First-principles data

ScZr3Co8 (space group R3m) by r2SCAN → smallest cobalt–cobalt separation d_min 2.45 Å, nearest-neighbour bond length d(Zr–Co) 2.85 Å, nearest-neighbour bond length d(Sc–Co) 2.86 Å